First-principles data

ZnScCrO4 in Imma / r2SCAN+U / average frequency weighted by the Zn partial VDOS 179 cm-1 / average frequency weighted by the Sc partial VDOS 299 cm-1 / average frequency weighted by the Cr partial VDOS 310 cm-1 / average frequency weighted by the O partial VDOS 464 cm-1